| Formula | Space group | Case | Theory | Near-Fermi-level density of states (DOS, window half-width ≈ 0.4 eV) [states/eV per atom] |
|---|---|---|---|---|
| tetragonal Rh$_{4}$YSi$_{2}$ | P4$_{2}$/mnm | Ga$_{Si}$, 1 in 8 | r²SCAN | 0.619 |